First-principles data

Mo2Ti2C3 (C2/m), +1.5% (001) biaxial strain by PET-OMat-S (machine-learned potential) => lowest zone-centre optic mode frequency (negative when imaginary) 172.4 cm-1
SnCa6O8 (Fm-3m) by PBEsol => lowest zone-centre optic mode frequency (negative when imaginary) 124.2 cm-1, average electronic part of the relative permittivity 3.641, directionally averaged lattice thermal conductivity κ_L at 300 K 7.856 W/(m K), Tr(κ_L)/3 at 300 K with zero isotopic mass variance 7.946 W/(m K), direction-averaged n(0) 1.908, birefringence Δn (n_e − n_o) 0.000
FeLaSr2O6 (Fm-3m) by PBEsol+U (remark: not the ground state) => lowest zone-centre optic mode frequency (negative when imaginary) -153.4 cm-1
IrMn3Hf2 (R-3m) by r²SCAN (remark: not the ground state) => lowest zone-centre optic mode frequency (negative when imaginary) 99.34 cm-1
Mg2LaZn2 (I4/mmm), -3% biaxial strain in the (110) plane by PBEsol => lowest zone-centre optic mode frequency (negative when imaginary) 92.36 cm-1
Mg2CdS2Se (R3m), under 8 GPa by HISS => lowest zone-centre optic mode frequency (negative when imaginary) 33.11 cm-1
In5AlAs6 (P3m1), -2.25% uniaxial strain along [1-100], other dimensions held by PBEsol => lowest zone-centre optic mode frequency (negative when imaginary) 27.00 cm-1
Sn2Al3RhSc3 (P-62m) by PBEsol => lowest zone-centre optic mode frequency (negative when imaginary) 116.7 cm-1, basal-plane ρ_e-ph at 300 K 29.78 micro-ohm cm, ρ_ph(300 K) along c 32.22 micro-ohm cm, dimensionless electron–phonon coupling λ_el-ph 0.213, electron MFP at 300 K 9.337 nm
BaMg2Cu2 (I4/mmm), -1.5% uniaxial strain along [001] by SG4 => lowest zone-centre optic mode frequency (negative when imaginary) 95.78 cm-1
strontium thioaluminate (I422), using the BaAl2S4 cell parameters by PET-OMat-S (machine-learned potential) => lowest zone-centre optic mode frequency (negative when imaginary) 34.40 cm-1
SrCaCd2 (Fm-3m), on the lattice of SrCaAg2 by LDA => lowest zone-centre optic mode frequency (negative when imaginary) 78.32 cm-1
Zn2CuMo (P4/mmm) by PET-OMAD-S (machine-learned potential) => lowest zone-centre optic mode frequency (negative when imaginary) 108.8 cm-1